Formula & System & Theory & Remark & Result \\
\hline
gas-phase dissociative ionization e⁻ + GeH2(OMe) → GeH2⁺ (as loosely held pieces) + OCH3 + 2 e⁻ & - & B2GP-PLYP-D3(BJ)//ωB97X-D3(BJ) & not checked against measurements & thermochemical threshold at 0 K 11.45 eV \\
amorphous InGaZnO4 (cooled at 3 K/ps) & 10 non-hydroxyl O atoms (those within 4 Å of the defect) at interstitial H (charge +1; as a hydroxyl; nearest metals Zn at 2.4 Å, Zn at 2.4 Å, In at 2.5 Å, Ga at 2.6 Å and Ga at 2.9 Å) & r²SCAN & not checked against measurements; a learned potential made the glass; includes a lasting rearrangement of the glass; without the cell's charged background, about 0.2 eV higher per unit of positive charge & average initial-state O 1s core-level binding energy shift relative to the same atoms in the defect-free structure 0.09 eV \\
BH3 adsorbed on Ir(111) & - & optB88-vdW//rev-vdW-DF2 & the same calculation in rev-vdW-DF2 missed its lab check & energy of adsorption (negative = exothermic) -2.49 eV \\
anatase polymorph of TiO2 doped substitutionally with 1 In (for Ti) and interstitially with 1 Li per 8 formula units & most stable configuration found, fully relaxed cell, Cm symmetry, parent anatase axes a ≤ b & PBEsol & not checked against measurements & lattice parameter a 3.817 angstrom; unit cell parameter b 3.846 angstrom; cell length c 9.705 angstrom; cell volume per formula unit 35.61 Å³; largest deviation of α, β or γ from 90° 0.2 deg \\
a-Al2O3 & one Kr atom & transition-state theory on PBE0-D3(BJ) on r2SCAN+rVV10 geometries & not checked against measurements; a learned potential made the glass; uncertain by an order of magnitude or more; a real film may be far more permeable; in some cells the gas only turns or shifts at the saddle, or one of the path's saddles is unconfirmed, so the barrier may be too low, or a lower path may be missing, or the top is approximate, as no saddle converged & log10 of the permeability coefficient in mol/(m·s·Pa) at infinite dilution and 25 °C, median over 5 simulation cells -119.9; log10 of the permeability coefficient in mol/(m·s·Pa) at infinite dilution and 200 °C, median over 5 simulation cells -80.8; log10 of the permeability coefficient in mol/(m·s·Pa) at infinite dilution and 400 °C, median over 5 simulation cells -61.0 \\
gaseous Bi(NMe2)3⁺ & doublet, cation of: tris(dimethylamido)bismuth & ωB97X-D3(BJ) & - & shortest distance from the central bismuth atom to a ligand nitrogen atom 2.047 angstrom; longest center-to-ligand Bi–N distance 2.358 angstrom; N-Bi-N bond angle (min.) 86 deg; largest N–Bi–N bond angle 95 deg \\
NH3 adsorbed on amorphous Ta2O5 with 4.7 OH per nm² & coverage 0.79 per nm², intact & r2SCAN+rVV10 & one small patch, and a learned potential made the glass; the surface is metastable, as it has a lower form & Bader charge on the adsorbate (net, positive for electron loss) 0.11 e; ΔE_vac on adsorption -0.33 eV \\
SiBr2N(CH3)2* → N(CH3)2* + SiBr2* on the Si-terminated (10-11) surface of hexagonal MoSi2 & - & RPBE//rev-vdW-DF2 & not checked against measurements & ΔEr (each adsorbed species calculated separately) -0.38 eV \\